First-principles data

Q: What does rev-vdW-DF2 give for Al(N(CH3)3) adsorbed on Al/Ni-terminated NiAl(110)?
A: The closest Al(ads)–Ni(surf) contact is 2.29 Å, the shortest bond from adsorbate Al to surface Al is 2.65 Å, the Al–N bond length in the adsorbate is 2.03 Å and the C–N bond length in the adsorbate is 1.49 Å.